{"formula": "YGeCl5", "sg": "#11", "xc": "r²SCAN+D4", "calculated monolayer E_g,dir − E_g [eV]": 0.05, "ionisation energy of a free-standing layer [eV]": 6.67, "vacuum level offset ΔE_vac between the two sides of an isolated layer [eV]": 0.00, "calculated band gap increase from bulk to freestanding monolayer [eV]": 0.26, "net sheet magnetisation of a free-standing layer [μB per nm²]": 0}
{"formula": "HgFe12O13Cl12", "sg": "#6", "xc": "r²SCAN+U+rVV10", "calculated monolayer E_g,dir − E_g [eV]": 0.00, "ionisation energy of a free-standing layer [eV]": 7.83, "vacuum level offset ΔE_vac between the two sides of an isolated layer [eV]": 0.05, "calculated band gap increase from bulk to freestanding monolayer [eV]": 0.04, "net sheet magnetisation of a free-standing layer [μB per nm²]": 0}